- MgCdSe2 (P-4m2), Sb substituting for Se, 1 in 16: hybrid DFT (HSE06) calculated widest gap near the Fermi level 0.820 eV, calculated gap between filled and empty levels 0.776 eV, net spin moment of the cell 1 μB, largest spin moment on one atom 0.357 μB
- Sc3In2AlN6 (Amm2): r2SCAN+rVV10 calculated widest gap near the Fermi level 1.209 eV, calculated gap between filled and empty levels 1.209 eV
- HgZn5S3Se3 (Pmm2): TASK calculated widest gap near the Fermi level 2.040 eV, calculated gap between filled and empty levels 2.040 eV
- Ba8AgAs5 (I-4), neutral missing Ba atom (VBa) (site 2 of 2), 28-atom supercell: DFT (PBEsol) calculated widest gap near the Fermi level 0.523 eV, calculated gap between filled and empty levels 0.523 eV
- cubic double perovskite Sr2AlTaO6, Bi at the Ta position (BiTa), 1 out of 4: mBEEF calculated widest gap near the Fermi level 2.662 eV, calculated gap between filled and empty levels 2.662 eV
- HfO2 (Pca21): DD-PBE0 calculated widest gap near the Fermi level 6.410 eV, calculated gap between filled and empty levels 6.410 eV [experiment: HfO2 (phase not stated): band gap 5.8 eV (approximate value)]
- Cs5Nb2S4Br9 (Immm), neutral Nb interstitial, 40-atom cell: DD-r2SCANH calculated widest gap near the Fermi level 2.541 eV, calculated gap between filled and empty levels 2.541 eV, net spin moment of the cell 1 μB, largest spin moment on one atom 0.584 μB
- Y2V2O7 (C2/m), S at the O position (S_O) (site 3 of 3), 1 out of 21: r2SCAN0 (remark: doubtful) calculated widest gap near the Fermi level 2.338 eV
- Cd2SnO4 (Pbam), Ge at the Cd position (GeCd), dopant: Ge, 12.5%: DFT (PBEsol) calculated widest gap near the Fermi level 0.527 eV, calculated gap between filled and empty levels 0.527 eV
- K2NaAlP2 (Ibam), Ba at the K position (BaK), 1 out of 8: DD-r2SCANH (remark: doubtful: the moment doesn't fit the electron count, so bands are partly filled on this k-mesh) calculated widest gap near the Fermi level 2.106 eV, calculated gap between filled and empty levels 0.000 eV, net spin moment of the cell 0.750 μB, largest spin moment on one atom 0.113 μB
- Cs2AuH5 (I4mm), Ba at the Cs position (BaCs), 1 out of 8: hybrid DFT (HSE06) calculated widest gap near the Fermi level 1.784 eV, calculated gap between filled and empty levels 0.000 eV
- LiMoS2 (P-1), N substituting for S (site 3 of 4), 1 in 24: DFT (r2SCAN) calculated widest gap near the Fermi level 0.861 eV, calculated gap between filled and empty levels 0.861 eV
- In7AlP2Sb6 (Pm): HISS calculated widest gap near the Fermi level 0.269 eV, calculated gap between filled and empty levels 0.269 eV
- V3GaO8 (P1), Se at the O position (Se_O) (site 6 of 8), 1 out of 24: HISS (remark: doubtful: the cells may differ in a second way, such as a distortion that only some of them made, so their differences needn't come from the stated change) calculated widest gap near the Fermi level 2.083 eV, calculated gap between filled and empty levels 2.083 eV, largest spin moment on one atom 0.950 μB
- SbAs3Te6 (P21/m), Si at the Sb position (SiSb), 1 out of 4: HSE06+D3(BJ) calculated widest gap near the Fermi level 0.482 eV, calculated gap between filled and empty levels 0.000 eV
- FrCdCl3 (Pm-3m): hybrid DFT (HSE06) calculated widest gap near the Fermi level 3.096 eV, calculated gap between filled and empty levels 3.096 eV